Calculated properties

B3LYP-D4/C-PCM run on first transition state in the aqueous cleavage of the Zn-O bond of Zn(OH)(H2O)2-OIn(OH)2(H2O) (a cluster model of an oxide of In, Ga, Zn or Sn, such as IGZO or ITO) by HF, 3 further explicit waters, etchant at 1 mol/L, a path on which the metal first binds the new group; at this point: Zn-F forms finished: Zn–O distance to the leaving group = 1.970 angstrom, magnitude of the imaginary wavenumber = 101 cm-1, forming Zn–F bond distance = 2.630 angstrom, attack angle relative to the bond to the leaving group = 68 deg
ωB97X-D3(BJ) run on gas-phase MoF6 + CH3 → MoF5 + CH3F abstraction transition state, doublet PES finished: bond-breaking Mo···F distance = 1.85 angstrom, Mayer bond order of the breaking Mo–F bond = 0.83, forming C–F bond length = 2.28 angstrom, Mayer bond order of the forming C-F bond = 0.10
RPBE on rescaled PBEsol geometries run on Pt in Fm-3m, no. 225, freestanding [110]-oriented nanowire, 1.26 nm in diameter,, 23 atoms per unit cell (remark: not checked against measurements) finished: energy per atom relative to the bulk crystal at 0 K = 0.445 eV/atom, energy relative to bulk, normalised to the nominal surface area (T = 0 K) = 1.44 J m⁻²
HSE06 on r2SCAN+rVV10 geometries run on t-phase ZrO2 (P42/nmc) with 9.38% Be (cation-site basis) and 4.69% compensating O vacancies (O-site basis), fully relaxed Zr29Be3O61 supercell, one special quasi-random structure (remark: the same calculation in r2SCAN+rVV10 missed its lab check; a more distorted form of the stress-free polar phase is lower; the tetragonal cell is distorted, and is tetragonal only on average) finished: relative energy with respect to the ferroelectric Pca2_1 phase = -103.5 meV per formula unit
r2SCAN+rVV10 run on free-standing (01-11) film of 6 cation layers cut from hexagonal (P-3m1) La2O3, indexed using lattice parameters 3.9, 3.9 and 6.1 Å, 2×1 simulation cell, 5 HF per 55 Å² added to each of the two surfaces (remark: not checked against measurements; sensitive to the arrangement of H; the k-mesh can miss a band edge) finished: mean IE of the two faces = 6.01 eV, χ (mean of both faces) = 1.72 eV, calculated band-gap energy (counting any surface states) = 4.3 eV
r2SCAN+rVV10 on rev-vdW-DF2 geometries run on bare Ir(111), ordered monolayer of the thiol C12H26S (R-SH → RS* + ½ H2, R = dodecyl), 3.93 molecules per nm², 1 per cell (remark: not checked against measurements) finished: substrate workfunction (WF) before SAM deposition = 5.63 eV
HSE06 ΔSCF run on Si4O5N2/Si(001) stack, Si atom (bonded to 1 H at 1.60 Å and 3 Si at 2.34 to 2.35 Å; bonded to the added H; 8.8 Å into the Si from the interface) at interstitial H (charge +1; 8.0 Å into the Si from the interface) in a stack (remark: atoms' shifts narrowly missed their lab check; one small model of the interface; the frozen core made Si's shifts 12% too large in test molecules) finished: ΔE_B(Si 2p) referenced to the mean E_B inside the Si without the defect = 1.17 eV
DFT-PBEsol run on otherwise H-passivated Si(001)-(2×1) surface, band of the antisymmetric N-H stretch of NH2 bonded to Ge (one mode per cell) at the reacting site after the step NH3(g) → NH2* + H* (at the two atoms of one dimer (bare Ge and bare Ge)), slab model with a cell area of 2.4 nm² (remark: not checked against measurements; the product may have lower forms) finished: integrated IR absorption intensity per cell, polarised along the surface normal = 0.0 km/mol
r2SCAN+rVV10//rev-vdW-DF2 run on the reaction BO* → B* + O* on Si-terminated NiSi2(111) (remark: the same calculation in rev-vdW-DF2 missed its lab check) finished: transition-state energy relative to the adsorbed reactant = 2.32 eV
RPBE//rev-vdW-DF2 run on H-transfer step from adsorbed CHCHCHCHCHCH to the Co(0001) surface, CHCHCHCHCHCH* → CHCHCHCHCHC* + H* (remark: not checked against measurements) finished: ΔE of reaction with adsorbates at infinite separation = 0.01 eV
optB88-vdW//rev-vdW-DF2 run on the reaction CCHCHCC* → CHCC* + CHC* on Al/Co-terminated CoAl(110) (remark: the same calculation in rev-vdW-DF2 missed its lab check) finished: transition-state energy relative to the adsorbed reactant = 1.71 eV
r2SCAN+rVV10 run on Ge(100) (2×1) surface with two H per dimer, one on each dimer atom, reaction Ge-H* + Hf(NEtMe)4 → Ge-Hf(NEtMe)3* + HNEtMe (ligand exchange on a hydrogen-ended surface), 1.28 nm² simulation cell (remark: not checked against measurements; a lower path may exist) finished: activation barrier relative to the adsorbed state = 0.30 eV, apparent barrier referenced to separated reactants = -0.53 eV, energy barrier of the reverse surface reaction, from adsorbed products = 0.44 eV, energetic span δE, max(E_j − E_i) with state j after state i, desorption included = 0.41 eV
r2SCAN ΔSCF on r2SCAN+rVV10 geometries run on hydroxylated monoclinic HfO2(-111), with 2.3 terminal OH and 2.3 bridging OH per nm², surface O atom (bonded to 3 Hf, and to Hf of the adsorbate; 1.5 Å below the adsorbate-free surface's top heavy atom) beside the adsorbed product of the step O-H* + HfCl4 → O-HfCl3* + HCl, coverage 0.76 per nm² (remark: its lab check passed, but had no case like this; the product may have lower forms) finished: O 1s BE (vs. E_vac of the adsorbate-free surface, one-point calibration to experiment) = 535.16 eV, ΔBE(O 1s) vs. the substrate peak = -0.05 eV, initial-state term of ΔE_B(O 1s) relative to the substrate line = -0.09 eV, ΔBE_final(O 1s) vs. substrate peak = 0.04 eV
r2SCAN+rVV10 run on initially bare Al(110), after adsorbing 13.3 F per nm², 0.90 nm² cell (remark: a rebuilt layer, which a real surface needn't reach; from a provisional projection) finished: mean ICOHP in the starting surface of the aluminum–aluminum back bonds that remain intact, surface Al subsequently bonded to 1 added F = -1.87 eV, avg. ICOHP (Al–Al back bonds, intact), after modification, surface Al bound to 1 added F = -2.32 eV
LAK on r2SCAN geometries run on amorphous InGaZnO4 quenched at 270 K/ps, O atom (bonded to 1 In and 2 Ga; 3.99 Å from the defect) at interstitial H (charge -1; as a hydroxyl; nearest metals Ga at 2.5 Å, Zn at 2.6 Å, Ga at 2.6 Å, In at 2.8 Å and Ga at 3.0 Å) (remark: such values missed their lab check; a learned potential made the glass; metals trap two of the electrons, and in HSE06 such forms are almost never as stable as charge +1; includes a lasting rearrangement of the glass) finished: ¹⁷O QCC (C_Q) = 3.05 MHz
HISS run on O interstitial in 10:1:1 (In:Ga:Zn) amorphous In-Ga-Zn oxide, site hosting a peroxide anion at net defect charge 0, cation–O distances 2.00 Å (Zn) and 2.14 Å (In) for one atom, 2.17 and 2.41 Å (both In) for the other, electron chemical potential at the CBM, ½O2 reference state (remark: a learned potential made the glass; not checked against measurements, and a related check on crystals missed; a single hole may be bound too weakly; one site in one model; a lower form of another sort isn't counted) finished: charged-state formation energy (q = -1) = -0.12 eV